Computed values

Crystal; System; Method; Remark; Optical effective mass of the holes [m_e]; Unscreened plasma energy [eV]
diamond (Fd-3m) with B on 3.12% of the C sites (5.5×10²¹ cm⁻³); periodic array of neutral dopants, at the undoped r2SCAN lattice, no spin-orbit coupling; TASK on r2SCAN geometries; the same calculation in HSE06 missed its lab check; 0.512; 3.86
Mg-substituted cubic BN (F-43m) ([Mg] = 5.3×10²¹ cm⁻³, 6.25% of B sites); periodic array of neutral dopants, at the undoped r2SCAN lattice, no spin-orbit coupling; HSE06 on r2SCAN geometries; "this method missed its lab check; the band is ill-defined at some k-points; the mass is rough, as the band is strongly mixed"; 0.997; 2.71
InAlP₂, P-4m2 phase, with 6.25% of P replaced by C (1.4 × 10^21 cm^-3); ordered alloy, periodic array of neutral dopants, at the undoped r2SCAN lattice, no spin-orbit coupling; LAK on r2SCAN geometries; the same calculation in HSE06 missed its lab check; 0.758; 1.57
F-43m SiGe host with beryllium incorporated at 3.12% of the germanium lattice positions (7.3×10²⁰ cm⁻³); ordered alloy, periodic array of neutral dopants, at the undoped r2SCAN lattice, no spin-orbit coupling; HSE06 on r2SCAN geometries; this method missed its lab check; 0.347; 2.41
AlAs (F-43m) with a substitutional cadmium concentration of 1.4×10²¹ cm⁻³ (6.25% of the aluminum sublattice); periodic array of neutral dopants, at the undoped r2SCAN lattice, no spin-orbit coupling; r2SCAN; "the same calculation in HSE06 missed its lab check; the mass is rough, as the band is strongly mixed"; 0.601; 1.77
InAlP₂ (P-4m2) with a substitutional Be concentration of 3.4×10²⁰/cm³ (3.12% of Al lattice sites); ordered alloy, periodic array of neutral dopants, at the undoped r2SCAN lattice, no spin-orbit coupling; TASK on r2SCAN geometries; the same calculation in HSE06 missed its lab check; 0.582; 0.897
Sb-doped 2H-MoS₂ (P63/mmc) with 2.08% of S sites substituted (7.7×10²⁰ cm⁻³); bulk layered crystal, periodic array of neutral dopants, at the undoped r2SCAN+rVV10 lattice, no spin-orbit coupling; LAK on r2SCAN+rVV10 geometries; the same calculation in HSE06 missed its lab check; 0.978; 1.04
AlSb (F-43m) with a substitutional beryllium concentration of 1.1×10²¹ cm⁻³ (6.25% of the aluminum sublattice); periodic array of neutral dopants, at the undoped r2SCAN+rVV10 lattice, no spin-orbit coupling; HSE06 on r2SCAN geometries; this method missed its lab check; 0.431; 1.85
F-43m AlP host with beryllium incorporated at 3.12% of the aluminum lattice positions (7.6×10²⁰ cm⁻³); periodic array of neutral dopants, at the undoped r2SCAN lattice, no spin-orbit coupling; LAK on r2SCAN geometries; the same calculation in HSE06 missed its lab check; 0.676; 1.25
P-doped 2H-MoS₂ (P63/mmc) with 1.56% of S sites substituted (5.8×10²⁰ cm⁻³); bulk layered crystal, periodic array of neutral dopants, at the undoped r2SCAN+rVV10 lattice, no spin-orbit coupling; LAK on r2SCAN+rVV10 geometries; the same calculation in HSE06 missed its lab check; 0.884; 0.948